Calculated properties

DD-PBE0 predicts that amorphous indium gallium oxide (In:Ga = 1:1 in atomic ratio) with interstitial oxygen (Fermi energy at E_C, chemical potential set by ½O2) (remark: a learned potential made the glass; not checked against measurements, and a related check on crystals missed) has a σ(E_f) over sites, q = -2 of 0.37 eV.